First-principles data

We ran r2SCAN+rVV10 on Cs3La3HfS8 in R-3m and found that its modulus of the lanthanum nuclear quadrupole coupling e²Qq/h is 49.1 MHz, its frequency of the uppermost La NQR line is 10.5 MHz, its Vzz at the Hf nucleus is 3.08 ×10²¹ V/m², its ηQ(Hf) is 0.00, its modulus of the hafnium nuclear quadrupole coupling e²Qq/h is 251 MHz and its frequency of the uppermost Hf NQR line is 53.8 MHz.
We ran r2SCAN meta-GGA on SrCu₂O₃ in Cmmm and found that its modulus of the copper nuclear quadrupole coupling e²Qq/h is 13.6 MHz and its frequency of the uppermost Cu NQR line is 7.17 MHz.
We ran r2SCAN meta-GGA on cupric molybdate-III in P1̄ and found that its modulus of the molybdenum nuclear quadrupole coupling e²Qq/h is 6.01 MHz and its frequency of the uppermost Mo NQR line is 1.77 MHz.
When Sr₂GaNbO₆ in C2/m is calculated with r2SCAN meta-GGA, the modulus of the gallium nuclear quadrupole coupling e²Qq/h is 0.848 MHz, the frequency of the uppermost Ga NQR line is 0.429 MHz, the Vzz at the Nb nucleus is 0.52 ×10²¹ V/m², the ηQ(Nb) is 0.36, the modulus of the niobium nuclear quadrupole coupling e²Qq/h is 4.03 MHz and the frequency of the uppermost Nb NQR line is 0.664 MHz.
We ran r2SCAN+rVV10 on C₆H₇K₂NO₉S in P1̄ and found that its modulus of the sulfur nuclear quadrupole coupling e²Qq/h is 11.4 MHz and its frequency of the uppermost S NQR line is 5.73 MHz.
When YPaN2Te in I4mm is calculated with r2SCAN meta-GGA, the modulus of the nitrogen nuclear quadrupole coupling e²Qq/h is 0.635 MHz, the frequency of the uppermost N NQR line is 0.595 MHz, the Vzz at the Te nucleus is -1.04 ×10²¹ V/m² and the ηQ(Te) is 0.00.
When NaTl3Be2F8 in P-3m1 is calculated with r2SCAN meta-GGA, the modulus of the beryllium nuclear quadrupole coupling e²Qq/h is 0.184 MHz and the frequency of the uppermost Be NQR line is 0.092 MHz.
We ran r2SCAN+U on KCoP3O9 in P-6c2 and found that its modulus of the cobalt nuclear quadrupole coupling e²Qq/h is 94.0 MHz, its frequency of the uppermost Co NQR line is 20.1 MHz, its Vzz at the P nucleus is -7.57 ×10²¹ V/m² and its ηQ(P) is 0.90.